Calculated properties

Task: estimate the HSE06 result for Rb2CaCe2S6 [C2/m].
Answer: calculated minimum direct band gap 2.57 eV and calculated E_g (with SOC) 2.39 eV

Task: estimate the r²SCAN+rVV10 result for Rb2CuHCl6 [I4/mmm].
Answer: calculated minimum direct band gap 0.93 eV

Task: estimate the r²SCAN+rVV10 result for Na3GaAs2 [Ibam].
Answer: calculated minimum direct band gap 1.30 eV

Q: What does HSE06 give for CsBiUO6 [Imma]?
A: The calculated minimum direct band gap is 2.29 eV, the calculated E_g (with SOC) is 2.15 eV and the calculated E_g^dir (with SOC) is 2.15 eV.

Task: estimate the r²SCAN+rVV10 result for Sn4OS3 [Pmn21].
Answer: calculated minimum direct band gap 1.49 eV and calculated E_g (with SOC) 0.74 eV

Task: estimate the HSE06 result for K2(ClF4)(HF2) [P-1].
Answer: calculated minimum direct band gap 5.84 eV and calculated E_g (with SOC) 5.76 eV

Q: What does HSE06 give for RbKGa3 [I4/mmm]?
A: The calculated minimum direct band gap is 0.71 eV and the calculated E_g (with SOC) is 0.57 eV.

Q: What does r2SCAN give for Li4CaCu3F12 [Im-3]?
A: The calculated minimum direct band gap is 2.41 eV.

Q: What does HSE06 give for C14H16O4S [P-1]?
A: The calculated minimum direct band gap is 4.34 eV and the calculated E_g (with SOC) is 4.31 eV.

Q: What does r2SCAN give for NaSbP2S6 [P21/c]?
A: The calculated minimum direct band gap is 2.43 eV and the calculated E_g (with SOC) is 2.26 eV.

Task: estimate the HSE06 result for Sr3PbS4 [Pmmm].
Answer: calculated minimum direct band gap 2.95 eV, calculated E_g (with SOC) 2.19 eV and calculated E_g^dir (with SOC) 2.19 eV

Task: estimate the HSE06 result for AgPdAsO6 [P-31c].
Answer: calculated minimum direct band gap 1.11 eV

Task: estimate the HSE06 result for C15H11IO2S [P-1].
Answer: calculated minimum direct band gap 3.49 eV, calculated E_g (with SOC) 3.44 eV and calculated E_g^dir (with SOC) 3.47 eV

Task: estimate the HSE06 result for gallium(III) selenate [R-3].
Answer: calculated minimum direct band gap 4.93 eV and calculated E_g (with SOC) 4.92 eV

Task: estimate the HSE06 result for K4Ti3S14 [C2/c].
Answer: calculated minimum direct band gap 2.24 eV and calculated E_g (with SOC) 2.24 eV

Task: estimate the HSE06 result for Ba3SeO6 [R-3].
Answer: calculated minimum direct band gap 4.67 eV and calculated E_g (with SOC) 4.67 eV